crystal & space group & method & remark & result \\
\hline
AcGaF₆ & R3̄m, rhombohedral & DFT (PBEsol) & doubtful & reciprocal of the direction-averaged inverse hole effective mass 2.608 mₑ \\
Cs2NaInBr4 & P2/m & DFT (PBEsol) & - & reciprocal of the direction-averaged inverse hole effective mass 0.968 mₑ; GH 6.49 GPa; Young's modulus (Voigt–Reuss–Hill average) 17.15 GPa; Hill-averaged Poisson ratio 0.321; longitudinal wave velocity of the polycrystalline aggregate 2.492 km s⁻¹ \\
ordered Sc₀.₄In₀.₄Al₀.₂N & R3̄m, rhombohedral & SOGGA & - & reciprocal of the direction-averaged inverse hole effective mass 0.631 mₑ \\
Na₄ZnAs₂ & R3̄m, rhombohedral & r2SCAN meta-GGA & - & reciprocal of the direction-averaged inverse hole effective mass 0.749 mₑ \\
LuHBr₂ & P6₃/mmc, hexagonal & r2SCAN+rVV10 & - & reciprocal of the direction-averaged inverse hole effective mass 1.261 mₑ \\
Mg3PI3 & Pm & SCAN & doubtful & reciprocal of the direction-averaged inverse hole effective mass 0.693 mₑ \\
B₅As₂Sb₃ & Imm2, orthorhombic & DFT (PBEsol) & - & reciprocal of the direction-averaged inverse hole effective mass 0.232 mₑ; GH 99.31 GPa; Young's modulus (Voigt–Reuss–Hill average) 232.0 GPa; Hill-averaged Poisson ratio 0.168; Vickers hardness HV from an empirical formula 15.00 GPa \\
SnSi₅ & Imm2, orthorhombic & DFT (PBEsol) & doubtful: the gap is so narrow that the bands may be inverted & reciprocal of the direction-averaged inverse hole effective mass 0.190 mₑ \\
La₂PdZnO₆ & R3̄, rhombohedral & DFT (PBEsol) & - & reciprocal of the direction-averaged inverse hole effective mass 2.249 mₑ; GH 50.68 GPa; Young's modulus (Voigt–Reuss–Hill average) 138.0 GPa; elastic constant C11 253.0 GPa; elastic constant C12 144.4 GPa \\
Ga₂Al₂BAs₅ & R3m, rhombohedral & MGGAC & - & reciprocal of the direction-averaged inverse hole effective mass 0.238 mₑ \\
Cs2K2CdP2 & R-3m & DFT (PBEsol) & - & reciprocal of the direction-averaged inverse hole effective mass 1.289 mₑ; GH 6.81 GPa; Young's modulus (Voigt–Reuss–Hill average) 17.88 GPa; elastic constant C11 25.88 GPa; elastic constant C12 9.29 GPa \\
ordered Cu₂ZnSi₀.₅Ge₀.₅S₄ & Pm, monoclinic & DFT (PBEsol) & - & reciprocal of the direction-averaged inverse hole effective mass 0.492 mₑ; GH 36.98 GPa; Young's modulus (Voigt–Reuss–Hill average) 97.25 GPa; Hill-averaged Poisson ratio 0.315; longitudinal wave velocity of the polycrystalline aggregate 5.633 km s⁻¹ \\